DFT results

HSE06 (relaxed in HSE06) run on an O vacancy in amorphous InGaZnO4 (cooled at 270 K/ps), 168-atom sample no. 8, Fermi level at the conduction band minimum, against ½O2 (remark: a learned potential made the glass; not checked against measurements; corrected for the glass's own relaxation) finished: formation energy at the most stable site (charge +2) = 2.51 eV